First-principles data

Hf2S3Se in C2/m
functional: PET-MAD-S 1.6+D3(BJ) (machine-learned potential)
lowest zone-center optical phonon frequency (negative if imaginary): 43.26 cm⁻¹

Ga3PAsSb in C222
functional: PET-OMat-S (machine-learned potential)
lowest zone-center optical phonon frequency (negative if imaginary): 60.93 cm⁻¹
mean phonon thermal conductivity κ_ph at a temperature of 300 K: 15.37 W/(m·K)
average κ_L at 300 K (isotopically pure): 15.60 W/(m·K)

monoclinic HfN6Y4Zr in C2/m, No. 12, -3.6% biaxial strain in the (001) plane, other dimensions held
functional: DFT-PBEsol
lowest zone-center optical phonon frequency (negative if imaginary): 146.2 cm⁻¹

tetragonal Pd5ScSi in P4/mmm, No. 123
functional: DFT-PBEsol
lowest zone-center optical phonon frequency (negative if imaginary): 100.4 cm⁻¹
phonon-limited basal-plane resistivity at 300 K: 6.561 micro-ohm cm
phonon-limited resistivity along the c axis at 300 K: 7.411 micro-ohm cm
λ_ep: 0.081
electron mean free path (EMFP) at 300 K: 40.12 nm

orthorhombic AlIn5Sb6 in Pmm2, No. 25
functional: PET-OMAD-S (machine-learned potential)
lowest zone-center optical phonon frequency (negative if imaginary): 32.15 cm⁻¹
mean phonon thermal conductivity κ_ph at a temperature of 300 K: 7.365 W/(m·K)
average κ_L at 300 K (isotopically pure): 7.397 W/(m·K)

fluorite-type PtSn2, +2.4% biaxial strain in the (110) plane
functional: DFT-r2SCAN
lowest zone-center optical phonon frequency (negative if imaginary): 107.8 cm⁻¹

orthorhombic MoNb2TaTi2 in Cmmm, No. 65
functional: DFT-r2SCAN
lowest zone-center optical phonon frequency (negative if imaginary): -37.67 cm⁻¹

hexagonal AlLaSn in P63/mmc, No. 194
functional: DFT-PBEsol
lowest zone-center optical phonon frequency (negative if imaginary): -29.49 cm⁻¹

Cs2Cd2SPo2 in C2/m, +3% uniaxial strain along [001]
functional: DFT-PBEsol
lowest zone-center optical phonon frequency (negative if imaginary): 29.15 cm⁻¹

Zn2Hg4Se3S3 in P1, on the lattice of Cd2Hg4Se3S3
functional: PET-OMAD-S (machine-learned potential)
lowest zone-center optical phonon frequency (negative if imaginary): 27.25 cm⁻¹

ZrPtGa in P63/mmc, +0.75% uniaxial strain along [11-20]
functional: DFT-r2SCAN
lowest zone-center optical phonon frequency (negative if imaginary): 44.50 cm⁻¹

cassiterite (O2Sn), at 10 GPa
functional: DFT-PBEsol
lowest zone-center optical phonon frequency (negative if imaginary): 40.40 cm⁻¹

AgZn2AlTe4 in I-42m, at 1.5 GPa
functional: DFT-HSE06
lowest zone-center optical phonon frequency (negative if imaginary): 42.10 cm⁻¹

cubic CaCoH6Li in F-43m, No. 216, +2% biaxial strain in the (110) plane, other dimensions held
functional: DFT-PBEsol
lowest zone-center optical phonon frequency (negative if imaginary): 172.8 cm⁻¹
orientationally averaged electronic relative permittivity ε_r,∞: 4.477
n_∞ (orientational average): 2.116

monoclinic KLaRbTe4Y in P2/m, No. 10, +0.8% biaxial strain in the (001) plane
functional: DFT-r2SCAN
lowest zone-center optical phonon frequency (negative if imaginary): 48.10 cm⁻¹

tetragonal InNaO4Si in I-4, No. 82
functional: DFT-r2SCAN
lowest zone-center optical phonon frequency (negative if imaginary): 133.9 cm⁻¹
orientationally averaged electronic relative permittivity ε_r,∞: 2.661
n_∞ (orientational average): 1.631
optical birefringence (extraordinary minus ordinary): 0.067